GGA-PBEsol gives BaPt$_{3}$Si$_{2}$ (P6/mmm) (remark: without LO-TO splitting) a top optical phonon of 355 cm-1. PET-OMat-S (machine-learned potential) gives PbCdSn$_{2}$Se$_{4}$ (C2/m) (remark: without LO-TO splitting) a top optical phonon of 143 cm-1.